FePt3 in P63/mmc, no. 194, neutral point defect V(Pt), 24-atom simulation cell, Pt-rich chemical potentials / r2SCAN+rVV10 (remark: doubtful: it includes the strain energy of another functional's geometry) / defect formation enthalpy ΔH_f 1.66 eV
InSbTe3 in Cm, no. 8 / PBEsol+D3(BJ) / DOS near E_F (about ±0.4 eV) 0.226 states/eV per atom
RuIr3Si2 in Pmc21, Pt substituting for Ir (next to 6 Ir, 2 Ru and 5 Si), 1 in 12 / r2SCAN meta-GGA / substitutional energy -0.04 eV
Ni5GeS2 in I4/mmm, O substituting for S, 1 in 8 / r2SCAN+rVV10 (remark: doubtful: the cells may be in different spin or electronic states, so their differences needn't come from the stated change) / substitutional energy 0.38 eV
LuInO3 in Pnma, no. 62 / r2SCAN meta-GGA / formation energy per atom -2.78 eV per atom
CaLa2Pd in Pnma, no. 62, (110) surface, 9.0 Å thick film / r2SCAN-L / E_vac − E_F 2.72 eV
Cd2Zn2S3Se in R3m, no. 160, (11-20) surface, 6.0 Å thick film / DFT (PBEsol) / γ_surf 0.45 J/m²
CoAl2TeO8 in Cmmm, no. 65, neutral point defect V(O) (next to 2 Al and 1 Te), cell size N_atoms = 24 / r2SCAN meta-GGA (remark: doubtful) / total magnetic moment per cell 7.999 μB / maximum site-projected spin moment 3.032 μB
BeGeN2, (110) thin film, around 7 Å in thickness, indices relative to the ordered structure's axes, outermost Be exchanged for Ca / HSE06 hybrid DFT / ionisation energy 3.30 eV
Ca2Pt3Zn in R-3m, no. 166, neutral point defect V(Ca), cell size N_atoms = 24 / DFT (PBEsol) / DOS near E_F (about ±0.4 eV) 0.406 states/eV per atom
Ti2WMn3 in P4/mmm, no. 123 / optB86b-vdW (remark: doubtful: it includes the strain energy of another functional's geometry) / formation energy per atom -0.28 eV per atom
Ca2SnBi4 in I4/mmm, neutral Ca vacancy, 28-atom cell, from the pure elements / r2SCAN+D3(BJ)+SOC (remark: doubtful: it includes the strain energy of another functional's geometry) / defect formation enthalpy ΔH_f 2.33 eV
HgPo in P3121, no. 152 / DFT (PBEsol) / cell length a 4.612 Å / c-axis lattice parameter 10.39 Å / crystallographic density D_x 10.66 g/cm3 / mean nearest-neighbour distance 2.832 Å / min. internuclear distance 2.832 Å [experiment: HgPo (halite type, Fm-3m): density = 11.1 g/cm³]
Lu4Zr3O12 in P1, no. 1, point defect Sc(Lu) (site 4 of 4), x_Sc = 12.5% / HSE06 hybrid DFT / cell length a 6.302 Å / lattice parameter b 6.269 Å / c-axis lattice parameter 6.309 Å / mean distance between the dopant and its 7 nearest neighbours 2.246 Å / relative change in volume per atom -0.956 %
monoclinic VTe2 in C2/m / rVV10 / formation energy per atom -0.25 eV per atom
HfNi4 in I4/m, no. 87 / SevenNet-l3i5 (machine-learned potential) / single-crystal elastic constant C44 78.09 GPa / VRH Poisson's ratio 0.370 / longitudinal wave velocity of the polycrystalline aggregate 4.838 km/s / isotropic aggregate V_S 2.198 km/s / Debye temperature from elastic wave velocities 317.3 K
IrRhZnSn, (110) thin film, thickness ~9 Å, Pt replacing the outermost Ir atoms / r2SCAN meta-GGA / theoretical energy band gap 0.00 eV
FePd2Al4 in R-3m, no. 166 / TM / DOS near E_F (about ±0.4 eV) 0.453 states/eV per atom
ZrIrSi in Pnma, (100) surface, 6.5 Å film / HISS+SOC / E_vac − E_F 4.75 eV
Ca2Pd2In3, (110) thin film, around 8 Å in thickness, indices relative to the ordered structure's axes, outermost Ca exchanged for Ba / DFT (PBEsol) (remark: doubtful) / DOS near E_F (about ±0.2 eV) 0.542 states/eV per atom
Nb4Ir3Rh in Pmmm, no. 47, neutral point defect V(Ir) (next to 2 Ir, 8 Nb and 2 Rh), cell size N_atoms = 32 / r2SCAN+SOC / DOS near E_F (about ±0.4 eV) 0.824 states/eV per atom
BaVNiAs2 in I-4m2, no. 119, point defect Cu(Ni), 1 out of 5 / BEEF-vdW / DOS near E_F (about ±0.4 eV) 0.476 states/eV per atom / spin polarization near the Fermi level 50.39 % / total magnetic moment per cell 5.986 μB / maximum site-projected spin moment 1.362 μB
SnSi5C4Ge2 in Pmm2, B substituting for C (site 1 of 4), 1 in 16 / DFT (PBEsol) / DOS near E_F (about ±0.4 eV) 0.142 states/eV per atom
NiCo2Se4 in I41/amd, no. 141, point defect S(Se), 1 out of 16 / PET-MAD-S 1.6 (machine-learned potential) / substitutional energy -0.32 eV
SrTiO3 in R-3, no. 148, (10-11) surface, 8.9 Å thick film / HSE06 hybrid DFT / theoretical minimum vertical band gap 4.673 eV [experiment: bulk SrTiO3 (cubic perovskite, Pm-3m): smallest direct gap = 3.75 eV]
MgF2 in Pbcn, no. 60, point defect Ag(Mg), 1 out of 8 / DD-r2SCANH / theoretical energy separation between the highest filled and lowest empty states 7.114 eV / total magnetic moment per cell 1 μB / maximum site-projected spin moment 0.787 μB
CaAuSb in P63mc, no. 186 / HSE06 hybrid DFT / theoretical energy band gap 0.00 eV
MgTi2Nb in P4/mmm, no. 123 / DFT (PBEsol) / bulk modulus B 84 GPa
Cr3Rh4 in I4/mmm / DFT (PBEsol) / lowest optical-branch frequency at the BZ center (negative for an imaginary mode) 46.86 1/cm
Ni4Cu3Al in I4/mmm, no. 139, (100) surface, 3.6 Å thick film / r2SCAN meta-GGA / mean nearest-neighbour distance 2.400 Å / slab thickness between the outermost nuclei 2.134 Å / min. internuclear distance 2.396 Å
Ta3Mo in P21/m, no. 11, (100) surface, 10.6 Å thick film / HSE06 hybrid DFT (remark: doubtful: it includes the strain energy of another functional's geometry) / γ_surf 3.14 J/m²
Fe5Al8 in I-43m, no. 217, point defect Au(Al) (12-fold site), 1 out of 16 / PBEsol+DMFT / largest local d moment surviving at long times in the paramagnet 1.434 μB / largest instantaneous d-electron local moment 2.103 μB